AlGaMgSe3Te (#1); GGA-PBEsol; electron effective mass: 0.20 m0
Rb2PdSSe (Imm2); DFT-LDA; electron effective mass: 0.67 m0
Mg2SiTe3Se (#8); r²SCAN; electron effective mass: 0.66 m0
CaFr2Te2 (#72); GGA-PBEsol; electron effective mass: 0.24 m0
YNbSe4 (I41/a); WC; electron effective mass: 0.98 m0
ZnNaTeH (#166); GGA-PBEsol; electron effective mass: 0.30 m0
CdLiSb (#186); TASK; electron effective mass: 0.07 m0
CaMgVI6 (P312); vdW-DF2 (remark: doubtful); electron effective mass: 3.08 m0
NbAgRb2O4 (#121); GGA-PBEsol; electron effective mass: 0.58 m0
BaSrN6Cl2 (Pm); r²SCAN; electron effective mass: 1.10 m0
LuSbI6 (C2); TPSS; electron effective mass: 1.06 m0
MgBe3SeTe3 (#160); TM; electron effective mass: 0.39 m0
Rb2TeBr4 (#139); DFT-LDA (remark: doubtful); electron effective mass: 0.55 m0
Sn2HfGeO8 (#35); DFT-LDA; electron effective mass: 0.29 m0
PtHf2SSe5 (#156); GGA-PBEsol (remark: doubtful: the gap is so narrow that the bands may be inverted); electron effective mass: 0.46 m0
K3TeO3F3 (R3); MS0; electron effective mass: 0.82 m0
Bi2Ba3O5Se (#123); r²SCAN; electron effective mass: 0.23 m0
Ca2Ba2SiGeTe8 (#6); r²SCAN; electron effective mass: 0.45 m0
MgBeZn2Te4 (P3m1); r²SCAN; electron effective mass: 0.17 m0
CdK2Cl4 (#12); DFT-LDA (remark: doubtful: it relaxed to a cell whose proportions differ from the given one's by over 8%); electron effective mass: 0.39 m0
ZnMgGeO4 (#74); GGA-PBEsol; electron effective mass: 0.27 m0
NaSr2NSe (P4/mmm); LMBJ; electron effective mass: 0.50 m0
Ba2In2O5 (P4/mmm); TM (remark: doubtful: the gap is so narrow that the bands may be inverted); electron effective mass: 0.17 m0
Mg4HfSiO8 (F-43m); r²SCAN; electron effective mass: 0.40 m0